Calculations on Bi2Sb6SeSTe10 (space group Pm) with r²SCAN+D3(BJ) (remark: doubtful: it includes the strain energy of another functional's geometry) yield a formation energy referenced to the Cm phases of BiSb<sub>3</sub>SeTe<sub>5</sub> and BiSb<sub>3</sub>STe<sub>5</sub> of 1.286 meV per atom.